Calculated properties

Crystal, Space group, Theory, Stiffness matrix element C44 [GPa], Poisson's ratio from the Hill-averaged bulk and shear moduli
FePtNi2, No. 119, EAM (force field), 98.86, 0.365